DFT results

PBEsol+DMFT run on orthorhombic Fe₂Co₅Si (space group No. 55) finished: largest long-lived d-shell local moment in the paramagnetic state = 2.372 μB, highest instantaneous on-site magnetic moment of the d electrons = 2.651 μB